First-principles data

According to r²SCAN+rVV10, NbOCl2 [Pmn21] has a calculated Kane energy EP of the lowest direct interband transition of 0.01 eV. According to r²SCAN+rVV10, Ga3IrSeS2 [Cm, no. 8] (gap: HSE06, wavelength: 589, thickness: 500) has a calculated Kane energy EP of the lowest direct interband transition of 1.61 eV. At the r²SCAN+rVV10 level, gallium arsenate (GaAsO4) [P2_1/c, no. 14] shows a calculated Kane energy EP of the lowest direct interband transition of 0.00 eV. According to DFT (r2SCAN), Nb2Pd3S8 [Pbam, no. 55] has a calculated Kane energy EP of the lowest direct interband transition of 0.48 eV. At the r²SCAN+D4 level, alpha-GeSe [Pnma] shows a calculated Kane energy EP of the lowest direct interband transition of 0.11 eV. According to r²SCAN+D4, HfTi2S6 [C2/m, no. 12] has a calculated Kane energy EP of the lowest direct interband transition of 0.04 eV. According to DFT (r2SCAN), germanium disulfide (GeS2) [Pnma, no. 62] (gap: HSE06, wavelength: 589, thickness: 500) has a calculated Kane energy EP of the lowest direct interband transition of 0.00 eV. At the r²SCAN+rVV10 level, Rb2Zn2AsP [P-6m2, no. 187] shows a calculated Kane energy EP of the lowest direct interband transition of 2.26 eV. According to r²SCAN+rVV10, MgCd4Se5 [I-4] has a calculated Kane energy EP of the lowest direct interband transition of 10.06 eV and a calculated blueshift of the optical absorption onset from the electronic band gap of 0.04 eV. At the DFT (r2SCAN) level, CsTi2(PO3F)2(PO4)F2 [P2/c, no. 13] shows a calculated Kane energy EP of the lowest direct interband transition of 0.00 eV. According to DFT (r2SCAN), Ba6P2NCl3 [C2/m, no. 12] has a calculated Kane energy EP of the lowest direct interband transition of 0.41 eV. At the DFT (r2SCAN) level, Rb2Zn2O3 [Pbam] (gap: HSE06, wavelength: 589, thickness: 500) shows a calculated Kane energy EP of the lowest direct interband transition of 1.09 eV. At the r²SCAN+rVV10 level, pertechnetyl fluoride (TcO3F) [P2_1/c, no. 14] shows a calculated Kane energy EP of the lowest direct interband transition of 0.14 eV. At the DFT (r2SCAN) level, ilmenite sodium bismuthate shows a calculated Kane energy EP of the lowest direct interband transition of 0.00 eV and a calculated blueshift of the optical absorption onset from the electronic band gap of 0.36 eV. At the r²SCAN+rVV10 level, Rb2ZnO2 [I4/mmm, no. 139] shows a calculated Kane energy EP of the lowest direct interband transition of 0.00 eV. At the r²SCAN+rVV10 level, Y4CdCl12 [C2/m, no. 12] shows a calculated Kane energy EP of the lowest direct interband transition of 0.01 eV.